We ran HSE on Co in an interstitial position (Co(i)) in hexagonal GaN (spin-3/2 defect with charge +2 in a roughly C_3v configuration) and found that its integrated spin density summed over all Co sites is 2.53 electrons, its integrated spin density summed over all Ga sites is 0.04 electrons and its integrated spin density summed over all N sites is 0.43 electrons. We ran GGA-PBEsol on NbReSi in P-62m, #189 (r2SCAN-optimized geometry) and found that its ρλ along the a axis at constant λ is 25.5 ×10⁻¹⁶ Ω m², its ρλ along the c axis at constant λ is 11.0 ×10⁻¹⁶ Ω m² and its ρ0λ from the directionally averaged conductivity in the constant-mean-free-path approximation is 17.7 ×10⁻¹⁶ Ω m². We ran optB88-vdW//r²SCAN+rVV10 on tetrakis(dimethylamido)hafnium adsorbed on a full inhibitor layer of butylphosphonic acid (bound by BuPO3H2 → PC4H10O3* + H*; 3.8 per nm²) on clean C54-TiSi2(001) (1.57 nm² of surface per supercell) (remark: not checked against measurements; the slab has a lower form) and found that its ΔE_ads for the molecularly adsorbed state (negative = stable) is -1.14 eV. When the gas-phase dissociative ionization e⁻ + CF3CH=CHCF3 → CF3CHCH⁺ + CF3 + 2 e⁻ (parent molecule: (E)-1,1,1,4,4,4-hexafluoro-2-butene) is calculated with PBE0-D3(BJ)//ωB97X-D3(BJ), the 0 K thermochemical threshold energy is 13.80 eV. We ran BEEF-vdW on rescaled rev-vdW-DF2 geometries on Mo-doped Ru(10-10) (one substitutional dopant, site 0.7 Å below the surface) (remark: the same calculation in rev-vdW-DF2 missed its lab check on pure metals) and found that its substitution energy of Mo for Ru relative to bulk Mo and bulk Ru is -0.41 eV and its E_seg (vs. equivalent site 4.6 Å deep, negative when this site is preferred) is -0.15 eV. We ran LDA on wurtzite GaN with 25% La on the cation sublattice (0 GPa, one Ga36La12N48 quasirandom supercell, spatially uniform +P to −P switching through P6_3/mmc) (remark: the same calculation in r2SCAN+rVV10 missed its lab check; real films switch at far lower fields) and found that its intrinsic switching field from the maximum slope of the energy path, forward is 34.5 MV/cm and its ideal coercive field from the steepest point of the switching energy profile, backward is 33.6 MV/cm. We ran rev-vdW-DF2//PBE0-D3(BJ) on the gas-phase reaction Rh(C2H4)2(acac) → Rh(C2H4)(acac) + C2H4 (acac: acetylacetonate) (remark: not checked against measurements) and found that its enthalpy of reaction at 298 K is 179.5 kJ/mol. We ran transition-state theory on r²SCAN+rVV10 on the reaction Si-Si + H2 → Si-H + H-Si of one molecule with one Si-Si bond in hydrogenated amorphous silicon, with 10% H (modelled as H12Si108) (at one 2.43 Å bond picked for a low product, with the attacked Si bonded to 4 Si, and the leaving Si to 4 Si at angles of 62°, 91° and 119° to the bond) (remark: not checked against measurements; a learned potential made the glass; the highest of 2 saddles; a higher saddle may lie on the way; no tunnelling or back reaction) and found that its lg A at 25 °C (prefactor A in s⁻¹, incl. ZPVE contribution) is 12.8, its common logarithm of the rate constant in s⁻¹ at T = 400 °C, given a molecule neighboring the bond is 4.0, its lg A at 400 °C (prefactor A in s⁻¹, incl. ZPVE contribution) is 12.5, its common logarithm of the rate constant in s⁻¹ at T = 900 °C, given a molecule neighboring the bond is 7.5 and its lg A at 900 °C (prefactor A in s⁻¹, incl. ZPVE contribution) is 12.3. When brittle cleavage along a (10-10) sheet of In solutes occupying Al lattice sites in AlN in P63mc, #186 (WZ phase, In coverage of the plane 1.62 nm⁻² = 1 per 4 primitive surface cells, cell charge q = 0, interlayer distance at the cut 1.79 Å, both surfaces Al–N terminated) is calculated with r²SCAN, the traction at a rigid opening displacement of 0.25 Å is 37.1 GPa, the traction at a rigid opening displacement of 0.45 Å is 43.2 GPa, the traction at a rigid opening displacement of 0.65 Å is 40.8 GPa, the traction at a rigid opening displacement of 0.9 Å is 33.6 GPa, the traction at a rigid opening displacement of 1.4 Å is 18.7 GPa and the traction at a rigid opening displacement of 2.2 Å is 5.93 GPa. When m-ZrO2 (P21/c) with 12.5 cat.% Si clustered on adjacent cation sites (Zr28Si4O64 periodic cell, no epitaxial constraint, relaxed lattice) is calculated with HSE (remark: not checked against measurements), the theoretical energy band gap (counting any defect levels) is 5.14 eV. We ran r²SCAN+rVV10 on a stack of two identically oriented MoS2 monolayers gliding from the AbA BcB to the AbA CaC arrangement (+2% equibiaxial strain, bottom-up stacking notation, uppercase anions) (remark: not checked against measurements) and found that its line energy of a shear domain wall in the Frenkel-Kontorova model is 0.886 eV/nm, its formation energy of a tensile domain wall within the FK model is 1.452 eV/nm and its width of a tensile domain wall in the Frenkel–Kontorova model is 6.28 nm. We ran r²SCAN on an O atom (neighbours Zn at 2.01 Å (which has 4 O), In at 2.10 Å (5 O), In at 2.12 Å (3 O); 2.85 Å from the defect) at an O vacancy (charge +1; the missing O was bonded to 1 In and 2 Zn; nearest metals In at 1.4 Å, Zn at 2.5 Å, Zn at 2.8 Å, In at 3.0 Å and Zn at 3.2 Å) in amorphous 2:1:3 indium-gallium-zinc oxide (remark: not checked against measurements; a learned potential made the glass; this form is never the stable one in HSE06) and found that its A_iso(¹⁷O) is -67.0 MHz, its ¹⁷O HFC tensor principal value of least magnitude is -54.1 MHz, its ¹⁷O hyperfine principal value (intermediate in magnitude) is -54.6 MHz and its ¹⁷O hyperfine principal value (largest in magnitude) is -92.5 MHz. We ran PBEsol ΔSCF on r²SCAN geometries on an O atom (bonded to 1 Ti at 2.07 Å and 3 Zr at 2.11 to 2.16 Å; 2.0 Å into the amorphous ZrO2 from the electrode's outer plane) in a stack of amorphous ZrO2 between TiN(001) electrodes (remark: atoms' shifts narrowly missed their lab check; one small model of the interface; the stack has a lower, rebuilt form; the shift's zero is unsure by a few tenths of an eV) and found that its O 1s binding energy shift relative to the average in amorphous ZrO2 at 3 to 5.5 Å from the metal is 0.27 eV, its O 1s core-level shift in the initial-state approximation with respect to the mean line in the amorphous ZrO2 between 3 and 5.5 Å from the metal is 0.38 eV and its screening contribution to the O 1s binding energy shift relative to the average at 3–5.5 Å from the metal in amorphous ZrO2 is -0.11 eV. We ran r²SCAN on r²SCAN+rVV10 geometries on a surface O atom (bonded to H and Zn, and to Hf of the adsorbate; donating an H bond to O; 0.6 Å above the adsorbate-free surface's top heavy atom) beside the adsorbed product of the step O-H* + HfCl4 → O-HfCl3* + HCl on ZnO(0001) (wurtzite, hydroxylated, 5.6 bridging OH/nm²) (at a coverage of 0.92/nm²) (remark: the slab has an unscreened polarization field; the product may have lower forms) and found that its initial-state Bader charge of O (no core hole) is -1.32 e and its Bader charge on O in the core-hole state, including the charge of the hole is -0.80 e. We ran r²SCAN on a F–Ga defect pair (F(C)–Ga(Si)) in 4H-SiC (4H polytype, charge 0, Cs symmetry, local vibrational mode: the only one, mainly a stretch of Si-F, in a phonon gap) (remark: its lab check passed, but had no case like this) and found that its wave number within the harmonic approximation is 697 cm^-1 and its wavenumber ν̃ in the harmonic approximation (Si-30 replacing one Si-28 atom 1.65 Å away from the defect's F) is 690 cm^-1. When a free-standing [110] nanowire (d = 1.99 nm) of Cu in Fm-3m, #225 (longitudinal transport at 300 K, 69 atoms per period) is calculated with r²SCAN (remark: not checked against measurements; the k-mesh may miscount a channel), the Sharvin conductance at a Fermi-level offset of -0.2 eV is 45.0 G₀, the Sharvin conductance at a Fermi-level offset of -0.1 eV is 45.4 G₀, the Sharvin conductance at a Fermi-level offset of +0.1 eV is 46.4 G₀ and the Sharvin conductance at a Fermi-level offset of +0.2 eV is 46.6 G₀. When the gas-phase dissociation TiI⁺ → Ti⁺ + I is calculated with ωB97M-V//ωB97X-D3(BJ) (remark: not checked against measurements; unsure, as CCSD(T) disagrees; includes a large, rough spin-orbit shift), the E_diss at 0 K is 2.62 eV. When the dissociation of gaseous HfCl3(OAc) into HfCl3 and OAc is calculated with B2GP-PLYP-D3(BJ)//ωB97X-D3(BJ) (remark: not checked against measurements), the BDE at 0 K is 5.74 eV. When non-polar orthorhombic (Pbcn) HfO2 with Al on 12.5% of the cation sites and Ta on 12.5% of the cation sites (stress-free, one quasi-random Hf24Al4Ta4O64 cell) is calculated with r²SCAN+rVV10, the O effective coordination number is 2.8 and the average bond distance of O to its bonded neighbors is 2.042 Å. We ran optB88-vdW//rev-vdW-DF2 on the SiH3OC(CH3)(CHC(CH3)(O)) adsorbate on Ir(211) (remark: the same calculation in rev-vdW-DF2 missed its lab check on binding energies; a lower, chelated state may have been missed; some starts fell apart, so it may be short-lived) and found that its adsorption Gibbs free energy ΔG_ads(T, p) at T = 200 °C and p = 10 Pa, harmonic approximation is -1.33 eV, its adsorption Gibbs free energy ΔG_ads(T, p) at T = 300 °C and p = 10 Pa, harmonic approximation is -1.03 eV and its adsorption Gibbs free energy ΔG_ads(T, p) at T = 400 °C and p = 10 Pa, harmonic approximation is -0.72 eV. We ran transition-state theory on optB88-vdW//r²SCAN+rVV10 on the reaction WF6 → WF5* + F* at a full inhibitor layer of acetic acid (bound by AcOH + OH* → C2H3O2* + H2O; 5.4 per nm²), less one molecule per cell, on amorphous Al2O3 with 7.2 OH per nm² (1.11 nm² cell, gas at 10 Pa) (remark: not checked against measurements; a higher saddle may lie on the way; a surface atom is drawn up, over an unknown barrier; from a constrained structure, not a true saddle; one patch of a glass that a learned potential made; the reference layer relaxed to a lower form; the slab has a lower form; the top may be a constrained point on the way into the layer; with estimated vibrations) and found that its log10 of the first-order rate constant for reaction of the adsorbed species, in s⁻¹, at 400 °C is -8.9. When Ni replacing Ti (Ni(Ti)) in Ti2N in P42/mnm, #136 is calculated with PBEsol on r²SCAN geometries (remark: not checked against measurements), the solution energy of Ni relative to bulk Ni and bulk Ti is 2.56 eV. We ran r²SCAN ΔSCF on r²SCAN+rVV10 geometries on a Cl atom (in BCl2; bonded to B; one of 2 alike) of the adsorbed product of the step N-H* + BCl3 → N-BCl2* + HCl on NH2/NH-terminated β-Si3N4(0001) with 6.0 NH2 nm⁻² and 6.0 NH nm⁻² (at a coverage of 0.67/nm²) (remark: not checked against measurements; the product may have lower forms) and found that its chemical shift ΔEb of the chlorine 2p3/2 binding energy relative to chlorine bonded to boron in BCl3 vapour is -2.69 eV, its Cl 2p3/2 BE shift, initial-state part (reference: Cl bonded to B in gas-phase BCl3) is -1.61 eV and its final-state contribution to the Cl 2p3/2 core-level shift relative to Cl bonded to B in gas-phase BCl3 is -1.08 eV. We ran scalar-relativistic ωB97M-V on a two-atom system of uncharged Al and Ir in free space (state: lowest found, energy reference: free atoms) (remark: not checked against measurements; lacks spin-orbit coupling, which matters here) and found that its pair potential V(r) at r = 1.5 Å is 8.874 eV, its pair potential V(r) at r = 1.6 Å is 4.284 eV, its pair potential V(r) at r = 1.8 Å is -0.843 eV and its pair potential V(r) at r = 2 Å is -2.810 eV.